Calculated properties

Ru2B3 (space group P63/mmc), (10-10) surface, 5.0 Å film; PET-MAD-S 1.6 (machine-learned potential); surface energy: 2.86 J/m²
β-Sn-type InSb(100) surface, thickness t = 14.5 Å; r2SCAN+SOC (remark: doubtful: it includes the strain energy of another functional's geometry); surface energy: 0.35 J/m²
CrNbC2(11-20) surface (space group P-6m2), thickness t = 4.4 Å; r2SCAN (remark: doubtful: it includes the strain energy of another functional's geometry); surface energy: 2.82 J/m²
PbHCl(11-20) surface (space group P63/mmc), thickness t = 5.9 Å; PBE (remark: doubtful: it includes the strain energy of another functional's geometry); surface energy: 0.13 J/m²
Co2ZrSi2(100) surface (space group I4/mmm), thickness t = 7.4 Å; PBEsol; surface energy: 2.89 J/m²
In2O3(0001) surface (space group P3121), thickness t = 7.4 Å; PBE (remark: doubtful: it includes the strain energy of another functional's geometry); surface energy: 1.09 J/m²
BaTaS3(10-10) surface (space group P63/mmc), thickness t = 17.7 Å; PBE (remark: doubtful: it includes the strain energy of another functional's geometry); surface energy: 0.28 J/m²
CuPt-ordered In2PAs (space group R3m), (11-20) surface, 4.2 Å film; PET-MAD-S 1.6+D3(BJ) (machine-learned potential); surface energy: 0.65 J/m²